gas-phase insertion Al(CH3CH(CH3)O)(CH3)2 + SiH2 → Al(CH3CH(CH3)O)(SiH2CH3)(CH3) by collision theory for hard spheres 5 Å across (remark: not checked against measurements; no saddle was found, and the real rate may be far lower; may be far slower at low pressure) → decadic logarithm of an upper limit on the reaction rate constant in cm³ per molecule per second at 100 °C in the high-pressure limit -9.3, decadic logarithm of an upper limit on the reaction rate constant in cm³ per molecule per second at 200 °C in the high-pressure limit -9.3, decadic logarithm of an upper limit on the reaction rate constant in cm³ per molecule per second at 300 °C in the high-pressure limit -9.3, decadic logarithm of an upper limit on the reaction rate constant in cm³ per molecule per second at 400 °C in the high-pressure limit -9.2